Simulation summary

We ran harmonic transition-state theory on rev-vdW-DF2 on Nb(CH3O)5(ads) → Nb(CH3O)4(ads) + CH3O(ads) on NbSi2(10-12) with Si termination (remark: this method missed its lab check on barriers; the saddle has no imaginary mode on a rigid slab) and found that its log10 k_fwd (s⁻¹) at 200 °C is 12.1, its log10 k_fwd (s⁻¹) at 300 °C is 12.3, its log10 k_fwd (s⁻¹) at 400 °C is 12.4, its log10 of the reverse reaction rate per site in s⁻¹ at unit coverages and 300 °C is 7.2 and its common logarithm of the reaction probability per molecule striking the surface from the gas at 300 °C is 0.0.
We ran harmonic transition-state theory on r2SCAN+rVV10//rev-vdW-DF2 on the surface reaction AlF2_ads → AlF_ads + F_ads on single-crystal Mo(111) (remark: the same calculation in rev-vdW-DF2 missed its lab check on barriers) and found that its log10 k_fwd (s⁻¹) at 200 °C is 4.8, its log10 k_fwd (s⁻¹) at 300 °C is 6.4, its log10 k_fwd (s⁻¹) at 400 °C is 7.5 and its log10 of the reverse reaction rate per site in s⁻¹ at unit coverages and 300 °C is 10.1.
We ran harmonic transition-state theory on RPBE//rev-vdW-DF2 on the reaction Rh(acac)3* → Rh(CH3C(O)CHC(CH2)O)(acac)2* + H* on Rh(111) precovered with 10.2 Si per nm² (1.57 nm² cell, acac: acetylacetonate) (remark: the barrier may be too high, as the path starts above the reactants' lowest state; the surface itself rearranges; may be too fast, as any rise to the separated fragments isn't counted; the reactant is unbound in this method, so this means little) and found that its log10 k_fwd (s⁻¹) at 200 °C is -5.3, its log10 k_fwd (s⁻¹) at 300 °C is -2.4 and its log10 k_fwd (s⁻¹) at 400 °C is -0.3.
We ran harmonic transition-state theory on optB88-vdW//rev-vdW-DF2 on *CH3CCHCCH → *CH2CCHCCH + *H on the Al/Co-terminated CoAl(110) facet (remark: the same calculation in rev-vdW-DF2 missed its lab check on barriers) and found that its log10 k_fwd (s⁻¹) at 200 °C is 4.5, its log10 k_fwd (s⁻¹) at 300 °C is 5.8, its log10 k_fwd (s⁻¹) at 400 °C is 6.8 and its log10 of the reverse reaction rate per site in s⁻¹ at unit coverages and 300 °C is 3.1.